Computed values

rev-vdW-DF2 gives solid Zn(C8H11N2)(Et) (C8H11N2 has SMILES CC(C)N=Cc1ccc[n-]1) (molecular crystal, sp. gr. P21/c, Z(primitive) = 4) a mean Zn-N bond length of 2.053 Å, a mean Zn-C bond length of 1.966 Å, a shortest intermolecular C-C contact of 3.21 Å, a shortest intermolecular C-H contact of 2.68 Å, a shortest intermolecular N-C contact of 3.15 Å and a shortest intermolecular Zn-C contact of 2.69 Å.
rev-vdW-DF2 gives solid Zn2(C10H14NO)2(Et)2 (C10H14NO has SMILES Cc1cccc(CC(C)(C)[O-])n1) (molecular crystal, space group P1, 1 formula unit per primitive cell) a mean Zn-N bond length of 2.150 Å, a mean Zn-O bond length of 2.047 Å, a mean Zn-C bond length of 1.986 Å, a shortest intermolecular H-H contact of 2.20 Å, a shortest intermolecular C-H contact of 2.80 Å and a shortest intermolecular C-C contact of 3.37 Å.
rev-vdW-DF2 gives solid Zn2(C5H11N2)4 (C5H11N2 has SMILES C=C(C)[N-]N(C)C) (crystalline molecular solid of P21 symmetry, 2 formula units per primitive unit cell) a mean Zn-N bond length of 2.175 Å, a mean Zn-C bond length of 2.063 Å, a shortest intermolecular N-H contact of 2.49 Å, a shortest intermolecular H-H contact of 2.16 Å and a shortest intermolecular C-H contact of 2.85 Å.